Simulation summary

formula	symmetry	case	functional	remark	result
reaction NiCl2* + Al* → AlCl* + NiCl* on Al/Ni-terminated NiAl(110) precovered with 12.8 Al per nm²	-	in-plane cell area 0.94 nm²	RPBE//rev-vdW-DF2	it may split as it lands; the surface itself rearranges; the barrier may be too low, as DFT didn't follow the whole path; a lower minimum lies just before the saddle; DFT didn't follow the whole path; the top lies below the separated reactants or products	activation barrier from the separately adsorbed reactants -0.06 eV
TaN(100) surface	Fm3̄m	15.4 Å slab model cleaved along a stepped path, 3.11 Å by 6.22 Å cell, Ta atom 2.46 Å deeper than the atom nearest the vacuum on one side	r2SCAN	in r2SCAN the structure is unstable, or nearly so, even before it's strained; may depend on the slab's thickness; r2SCAN probably overstates the clean faces' magnetism; the clean faces are a reconstruction, which may need heat to form; the slab has begun to turn into another phase	Bader charge 1.93 e; shortest Ta-N distance 2.09 Å
SiO₂ over Si₃N₄	-	N atom (bonded to 1 H at 1.01 Å and 2 Si at 1.70 Å; 3.1 Å from the defect's centre; 4.2 Å into the amorphous Si3N4 from the interface) at a Si dangling bond (backed by three N) with added Br (charge 0; 2.6 Å into the amorphous Si3N4 from the interface) in a stack	HSE06 ΔSCF	atoms' shifts narrowly missed their lab check; one small model of the interface	core-level N 1s binding-energy shift (relative to the same atom without the defect) -0.40 eV
bare tetragonal SrTiO3(001), TiO2-ended	-	ordered monolayer of the thiol C10H5F17S (R-SH → RS* + H*, R = 1H,1H,2H,2H-perfluorodecyl, H* on a surface anion)	rev-vdW-DF2	not checked against measurements; a small difference, which magnifies errors	reaction energy per added molecule (on going from 1.65 to 2.20 per nm², negative if favourable) -0.7 eV; reaction energy per added molecule (on going from 2.20 to 3.30 per nm², negative if favourable) -1.4 eV
(2×1) Ge(100) with H on every dimer atom, one each, plus 1.6 adsorbed HCl per nm²	-	reaction HCl(g) → HCl(surface, split or whole), surface area of 1.28 nm² per cell	r2SCAN+rVV10	this method missed its lab check on metals; a rebuilt layer, which a real surface needn't reach	mean reaction energy (from zero up to this coverage) -0.70 eV; mean reaction energy (from 0.8 per nm² up to this coverage) -0.71 eV
polar orthorhombic (Pca21) Hf₀.₅Zr₀.₅O₂	-	biaxially strained (+3%) (101) film, single Hf₁₆Zr₁₆O₆₄ SQS, coherent polarization reversal, O-crossing path through Pbcm (cation planes traversed)	HSE06 on r2SCAN+rVV10 geometries	-	theoretical band gap (at the transition state) 5.5 eV
amorphous InGaZnO₄ cooled from the melt at 270 K/ps	-	O atom (neighbours Zn at 1.94 Å (which has 4 O), Zn at 2.05 Å (4 O), In at 2.07 Å (5 O), Zn at 2.13 Å (4 O); 1.94 Å from the defect) at an O vacancy (charge +2; the missing O was bonded to 1 In, 1 Ga and 1 Zn; nearest metals Zn at 1.9 Å, In at 2.2 Å, Zn at 2.5 Å, Ga at 3.1 Å and Zn at 3.4 Å), broadening of 1 eV, energy axis shifted so the ZnO peak matches experiment	r2SCAN with a full core hole	not checked against measurements; a learned potential made the glass; includes a lasting rearrangement of the glass	peak cross-section of the O K-edge absorption (1st of 4 peaks) 1.15 Mb; peak cross-section of the O K-edge absorption (2nd of 4 peaks) 0.57 Mb; peak cross-section of the O K-edge absorption (3rd of 4 peaks) 0.58 Mb; peak cross-section of the O K-edge absorption (4th of 4 peaks) 0.46 Mb
zincite (ZnO)	-	Li_Zn-Ag_Zn complex, charge -1, spin 1/2, about Cs symmetry, nucleus: Zn with 4 O at 1.92 to 1.98 Å, 3.21 Å from the atom with the most spin, mean of 2 alike	HSE06	the isotropic part lacks core polarization	principal ⁶⁷Zn hyperfine value (smallest in size) -6.56 MHz; principal ⁶⁷Zn hyperfine value (middle in size) -7.01 MHz; principal ⁶⁷Zn hyperfine value (largest in size) -8.39 MHz